trigonal V2GdK2RbO8 [P-3m1, #164] / r²SCAN / magnetization M: 0.50 μ_B/atom